Simulation summary

r2SCAN shifted to the HSE06 gap predicts that BiPtScO6 [P42nm] has an ordinary refractive index at 589 nm of 2.65 and an index of refraction along c at a wavelength of 589 nm of 3.05.
r2SCAN+rVV10 shifted to the HSE06 gap predicts that RbHgBrF2 [P21/m] has a refractive index n_b at 589 nm of 1.67, a refractive index at 589 nm at 33° to the c axis of 1.69 and a 589 nm refractive index along an indicatrix axis inclined at 23° to a of 1.88.
r2SCAN shifted to the HSE06 gap gives SrRuSbO6 [P312] an ordinary refractive index at 589 nm of 2.31 and an index of refraction along c at a wavelength of 589 nm of 2.07.
r2SCAN+U shifted to the HSE06 gap gives Bi2CrPaO6 [P1] a refractive index at 589 nm in a direction 34° from the b axis of 2.39, a 589 nm refractive index along an indicatrix axis inclined at 23° to a of 2.51 and a refractive index at 589 nm at 36° to the c axis of 2.93.
r2SCAN shifted to the HSE06 gap predicts that CsAmW2O8 [#15] has a refractive index at 589 nm for light polarized nearly perpendicular to the ab plane of 2.03, a 589 nm refractive index along an indicatrix axis inclined at 5° to a of 2.06 and a refractive index n_b at 589 nm of 2.08.
r2SCAN shifted to the HSE06 gap predicts that CsV3O8 [#11] has a refractive index at 589 nm at 10° to the c axis of 2.08, a refractive index n_b at 589 nm of 2.25 and a 589 nm refractive index along an indicatrix axis inclined at 16° to a of 2.27.
r2SCAN+rVV10 shifted to the HSE06 gap gives NaCa2InCl8 [#10] a refractive index at 589 nm at 33° to the c axis of 1.73, a 589 nm refractive index along an indicatrix axis inclined at 32° to a of 1.74 and a refractive index n_b at 589 nm of 1.76.
r2SCAN+rVV10 shifted to the HSE06 gap predicts that CuC5N2H5I [P-1] has a 589 nm refractive index along an indicatrix axis inclined at 21° to a of 1.90, a refractive index at 589 nm in a direction 33° from the b axis of 2.20 and a refractive index at 589 nm at 28° to the c axis of 2.86.
r2SCAN shifted to the HSE06 gap predicts that CuCrZrS4 [#10] has a refractive index at 589 nm at 33° to the c axis of 3.53, a refractive index n_b at 589 nm of 3.70 and a 589 nm refractive index along an indicatrix axis inclined at 31° to a of 4.24.
r2SCAN+rVV10 shifted to the HSE06 gap gives RbTbSeS [#160] an ordinary refractive index at 589 nm of 2.38 and an index of refraction along c at a wavelength of 589 nm of 2.25.
r2SCAN+rVV10 shifted to the HSE06 gap predicts that CoNbTe2 [#156] has an ordinary refractive index at 589 nm of 4.33 and an index of refraction along c at a wavelength of 589 nm of 3.44.
r2SCAN shifted to the HSE06 gap gives Sm(SO4)(OH) [P21/c] a refractive index at 589 nm at 23° to the c axis of 1.73, a 589 nm refractive index along an indicatrix axis inclined at 44° to a of 1.75 and a refractive index n_b at 589 nm of 1.75.
r2SCAN shifted to the HSE06 gap gives Gd5O4(TeO3)2Br3 [C2/m] a refractive index at 589 nm at 20° to the c axis of 2.04, a refractive index n_b at 589 nm of 2.10 and a 589 nm refractive index along an indicatrix axis inclined at 18° to a of 2.14.
r2SCAN shifted to the HSE06 gap with spin–orbit coupling predicts that BaAu2SiTe4 [#23] has a refractive index at 589 nm for light polarized along a of 3.95, a refractive index n_b at 589 nm of 3.54 and an index of refraction along c at a wavelength of 589 nm of 3.34.
r2SCAN+rVV10 shifted to the HSE06 gap gives RbIn2NpBr6 [#146] an ordinary refractive index at 589 nm of 1.93 and an index of refraction along c at a wavelength of 589 nm of 1.92.
r2SCAN shifted to the HSE06 gap predicts that Li3SrVN3 [#148] has an ordinary refractive index at 589 nm of 2.46 and an index of refraction along c at a wavelength of 589 nm of 2.39.